Computed values

Formula  Space group  Case  Functional  Electrical resistivity at 300 K [μΩ cm]  observed
LaPt2Sn  R-3m  on the lattice of LaPt2Ga  r2SCAN  20.1  -
rhombohedral Sc₂Rh₃In₂  R3̄m  -  r2SCAN  13.9  -
tetragonal Cu₃Ir  I4/mmm  -  PBEsol  17.7  -
orthorhombic Ta₂Al₃  Fdd2  -  PBEsol  94.2  -
TiCd2  P4/nmm  on the lattice of TiAg2  PBEsol  29.5  -
orthorhombic TiIr  Pnma  -  PBEsol  44.7  -
rhombohedral Ti₂HfMo₂  R3̄m  using the Ti₂TaMo₂ cell parameters  PBEsol  45.0  -
tetragonal RuO₂  P4₂/mnm  (110) biaxial strain, ε = +3%  PBEsol  39.3  unstrained RuO2 (rutile, P42/mnm): resistivity 35.2 μΩ cm (300 K)